Calculated properties

When a Ta substitutional on Hf adjacent to a N substitutional on O (Ta(Hf)–N(O)) in m-HfO₂ (at the O site with 4 Hf neighbors (average distance 2.20 Å), spin moment 1 μB in the +1 charge state and 0 μB in the 0 charge state, with the +1 charge state in a metastable structure) is calculated with HSE06 (remark: one charge is never the lowest (negative U); such energies were too low in their lab check), the vertical emission energy if radiative (electron capture at charge +1) is 3.21 eV and the vertical photoionization energy (electron release from charge 0) is 5.65 eV.
When an ordered monolayer of the carboxylic acid C9H18O2 (R-COOH → RCOO* + ½ H2, R = octyl) on bare WC(0001), ending in W (4.55 molecules per nm², 1 per cell) is calculated with optB88-vdW on rev-vdW-DF2 geometries (remark: not checked against measurements; a carboxylate has bent over, and binds through its carbon too), the reaction energy per molecule (from the uncoated surface and the gas, negative if favourable) is -2.89 eV.
We ran r2SCAN+rVV10 on a C atom (bonded to 3 H and O) of intact adsorbed MeOH on La₂O₃(0001) (hexagonal phase, clean surface) (adsorbed at a surface density of 0.83 × 10¹⁴ per cm²) (remark: at best metastable, as a reacted form is lower) and found that its shortest bond length C-H is 1.09 Å, its longest bond length C-H is 1.10 Å, its bond length C-O is 1.42 Å and its height above the adsorbate-free surface's top heavy atom is 2.7 Å.
We ran r2SCAN+rVV10 on a surface O atom (bonded to 2 Zr, and to Ti of the adsorbate; level with the adsorbate-free surface's top heavy atom; one of 2 alike) beside the adsorbed product of the step TiCl3* → TiCl2* + Cl* (earlier: TiCl4 dissociates at its bond to Cl) on bare monoclinic ZrO2(-111) (coverage 0.75 per nm²) (remark: the product may have lower forms) and found that its shortest bond length O-Zr is 2.23 Å, its longest bond length O-Zr is 2.36 Å and its bond length O-Ti (to the adsorbate) is 1.80 Å.
When a Zn atom (neighbours O at 1.93, 1.97, 2.06 and 2.09 Å; nearest metal Zn at 3.01 Å; 2.94 Å from the defect) at an O vacancy (charge +2; the missing O was bonded to 4 Zn; nearest metals Zn at 1.5 Å, Zn at 1.9 Å, Zn at 2.8 Å, Zn at 2.9 Å and Zn at 3.0 Å) in amorphous indium-zinc oxide (1:3 In:Zn) is calculated with HSE06 on r2SCAN geometries (remark: such values missed their lab check; a learned potential made the glass; includes a lasting rearrangement of the glass), the quadrupole coupling C_Q of ⁶⁷Zn is 22.0 MHz and the field-gradient asymmetry η is 0.65.
When a H interstitial adjacent to a C substitutional on As (Hᵢ–C(As)) in cubic BAs (space group F4̄3m) (charge 0, C3v symmetry, local vibrational mode: the 3rd highest of 9, shared by the defect's H and C, 2-fold degenerate) is calculated with HSE06 at r2SCAN's lattice, the harmonic wavenumber (64-site cell, one k-point) is 843 cm-1.
We ran r2SCAN+rVV10 on the reaction Si-O + H2 → Si-H + H-O of one molecule with one Si-O bond in densified amorphous SiO2 (at one 1.62 Å bond picked as typical, with the attacked Si bonded to 4 O, and the leaving O to 2 Si at an angle of 137° to the bond) (remark: the glass is a bond-switching model) and found that its zero-point correction to the energy of the molecule beside the bond before it reacts (relative to the free gas and the empty glass) is 0.14 eV, its zero-point correction to the transition-state energy (relative to the free gas and the empty glass) is 0.14 eV and its zero-point correction to the reaction energy (from the free gas and the empty glass) is 0.25 eV.
When an O atom (neighbours Zn at 1.90 Å (which has 4 O), Zn at 1.97 Å (4 O), In at 2.11 Å (6 O)) in In-Ga-Zn oxide (amorphous, 1:3:6 metal atomic ratio) (non-defective cell, melt-quench realization 8) is calculated with LAK ΔSCF on r2SCAN geometries (remark: not checked against measurements; a learned potential made the glass), the core-level O 1s binding-energy shift (relative to its element's mean in the defect-free film) is -1.02 eV.
When Ca on Al's site next to Zn on Al's site in wurtzite AlN (space group P63mc) (charge 0, spin 1, about C1 symmetry, nucleus: Zn with 4 N at 1.98 to 2.04 Å, part of the defect, 3.96 Å from the atom with the most spin) is calculated with HSE06 (remark: the isotropic part lacks core polarization), the principal ⁶⁷Zn hyperfine value (smallest in size) is -10.1 MHz, the principal ⁶⁷Zn hyperfine value (middle in size) is -15.5 MHz and the principal ⁶⁷Zn hyperfine value (largest in size) is -16.7 MHz.
We ran PBEsol on the tetragonal P42/nmc phase of HfO₂ with La on 6.25% of the cation sublattice, 1.56% of O sites vacant for charge compensation and a further 3.12% vacant without compensation (σ = 0, single SQS configuration, Hf₃₀La₂O₆₁) (remark: the same calculation in r2SCAN+rVV10 missed its lab check; the tetragonal cell is distorted, and is tetragonal only on average) and found that its energy relative to the polar Pca21 phase is 20.3 meV per formula unit.
When the Mo(110)/wz-Al₀.₆₇Sc₀.₃₃N(0001)/Mo(110) heterostructure under short-circuit conditions (8 cation planes thick, ordered alloy with zigzag chains of the rarer cation, bcc Mo strained to fit the film, abrupt single-domain model, with Ta in place of the metal of the electrode's first plane at its top interface, at the top electrode) is calculated with LDA on r2SCAN+rVV10 geometries (remark: the same calculation in r2SCAN+rVV10 missed its lab check; includes any change in the interface's bonding), the change in the electron barrier on polarization switching (pointing away from the electrode minus toward it) is -0.59 eV.
We ran LAK on La on Hf's site in a stack of amorphous HfO₂ between Ru(0001) electrodes (in amorphous HfO₂, 5.4 Å from the outermost electrode layer at interface 1, site with 8 O nearest neighbours, areal density 10.5×10¹³ cm⁻²) (remark: one site in one model) and found that its charge state at the electrode's Fermi level is -1 e, its number of Bader electrons that the electrode gains from the defect is -0.44 and its Bader charge of the La atom is 2.16 e.
We ran r2SCAN+rVV10 on the perovskite compound BaTiO₃ (pseudomorphic (001) layer on LaNiO₃, P4mm symmetry) (remark: not checked against measurements) and found that its effective coordination number of Ti is 4.9, its largest displacement of Ti from its ideal site is 0.34 Å and its largest displacement of O from its ideal site is 0.08 Å.
We ran HSE06+rVV10 on r2SCAN+rVV10 geometries on one Y atom on free-standing monolayer 1H-MoTe2 with one Te vacancy in the upper face (where it lands from above, in a periodic sheet of 62 atoms) and found that its highest filled level relative to the vacuum (on the atom's side) is -4.73 eV and its lowest empty level relative to the vacuum (on the atom's side) is -3.81 eV.
We ran HSE06 on r2SCAN geometries on a Zn atom (bonded to 5 O; 2.44 Å from the defect) at interstitial H (charge -1; as a hydroxyl; nearest metals Ga at 2.4 Å, Zn at 2.4 Å, In at 2.5 Å, In at 2.8 Å and Ga at 3.3 Å) in InGaZnO₄ (amorphous, quench rate = 3 K/ps) (remark: such values missed their lab check; a learned potential made the glass; it may ionize in a larger cell; metals trap two of the electrons, and in HSE06 such forms are almost never as stable as charge +1; includes a lasting rearrangement of the glass) and found that its quadrupole coupling C_Q of ⁶⁷Zn is -18.9 MHz.
We ran rev-vdW-DF2 on Ti(CH3)Cl adsorbed on Si/Ti-terminated C54-TiSi2(131) (axes a < b < c) (remark: this method missed its lab check) and found that its formation energy (against Ti(s), CH4(g), HCl(g) and H2(g)) is -3.06 eV.
When Hf randomly substituted for Si in NiSi (space group Pnma) (3.1 defects per 100 lattice sites, i.e. 6% of the Si sublattice, static lattice, directionally averaged) is calculated with PBEsol + Kubo-Greenwood (remark: many defects may have changed form on relaxing), the residual resistivity is 63.3 μΩ cm and the residual resistivity per defect concentration is 20 μΩ cm per % of sites.
When the gas-phase insertion RhCl3 + GeH2 → Rh(GeH2Cl)Cl2 is calculated with transition-state theory with Eckart tunneling on CCSD(T)//ωB97X-D3(BJ) (remark: the same calculation in ωB97M-V missed its lab check on rates; in ωB97M-V at 300 °C it's limited by collisions, so only an upper bound; a ground state's spin is unsure; needs a change of spin, so may be far slower; overstated, as the saddle lies below the reactants; may be far slower at low pressure; its basis overbinds saddles with such heavy atoms, so the barrier is probably too low), the log10 of the rate constant in cm³ molecule⁻¹ s⁻¹ (100 °C, singlet path, high-pressure limit) is -9.5, the log10 of the rate constant in cm³ molecule⁻¹ s⁻¹ (200 °C, singlet path, high-pressure limit) is -9.5, the log10 of the rate constant in cm³ molecule⁻¹ s⁻¹ (300 °C, singlet path, high-pressure limit) is -9.4 and the log10 of the rate constant in cm³ molecule⁻¹ s⁻¹ (400 °C, singlet path, high-pressure limit) is -9.4.
When the first-order saddle point on the gas-phase protolysis pathway from WO₂(OH)Cl + H₂O to WO₂(OH)₂ + HCl (S = 0 pathway) is calculated with ωB97X-D3(BJ), the W-Cl distance (breaking bond) is 2.78 Å, the W-Cl Mayer bond order (breaking bond) is 0.37, the H-O distance (breaking bond) is 1.27 Å, the H-O Mayer bond order (breaking bond) is 0.34, the W-O distance (forming bond) is 2.01 Å and the W-O Mayer bond order (forming bond) is 0.73.
We ran r2SCAN on a Te substitutional on O (Te(O)) in bixbyite In₂O₃ (global-minimum configuration found for each charge state) (remark: not checked against measurements) and found that its transition level above valence band (+2/0) is 1.48 eV, its pressure coefficient of the transition level's height above the valence band (+2/0) is 7 meV/GPa and its pressure coefficient of the transition level's depth below the conduction band (+2/0) is 27 meV/GPa.
We ran HSE06 ΔSCF on r2SCAN+rVV10 geometries on a C atom (in a molecule with no bond to the surface; bonded to 2 H and 2 C; one of 2 alike) of intact adsorbed BuNH2 on Si(100)-(2×1), with one OH and one H on each dimer, and every OH on the same side of the row (coverage 0.85 per nm²) (remark: the surface is metastable, as it has a lower form) and found that its core-level C 1s binding energy (from the vacuum level of the adsorbate-free surface, calibrated to one measured line) is 289.54 eV.
We ran r2SCAN on a near-interface N_Si at a Si dangling-bond site (C_3 back-bonds) in the Al₂O₃ on 4H-SiC(0001) system (0.9 Å deep in 4H-SiC, interface 1, Si-face (0001) 4H-SiC/Al₂O₃) (remark: one site in one model; shallow levels aren't counted) and found that its stable charge with the Fermi level at the CBM of 4H-SiC is 0.00 e.
We ran ωB97X-D3(BJ) on the gas-phase formation of RhH₃F₃ and SiH₃F from RhH₂F₄ and SiH₄ via ligand exchange (remark: a species has a lower, rearranged form) and found that its Rh-H distance (new bond in the first product) is 1.56 Å, its Rh-H Mayer bond order (new bond in the first product) is 0.78 and its Hirshfeld charge on the Rh in the first product is 0.69 e.
We ran rev-vdW-DF2 on an ordered monolayer of the sulfonic acid C12H26O3S (R-SO3H → RSO3* + ½ H2, R = dodecyl) on bare Ta(110) (3.72 molecules per nm², 2 per cell) (remark: this kind of calculation missed its lab check) and found that its monolayer thickness (from the uncoated surface's top atom to the molecules', not counting H) is 13.0 Å.